First-principles data

compound	case	method	remark	net spin moment of the cell [μB]	largest spin moment on one atom [μB]
ZrTiI4	neutral Va(I) (site 2 of 4) in a sheet, 36-atom host supercell	DFT (PBEsol)	-	1	0.312
SC16 GaAs	W(Ga), 1 in every 16 substituted	DFT (PBEsol)	doubtful	0.481	0.257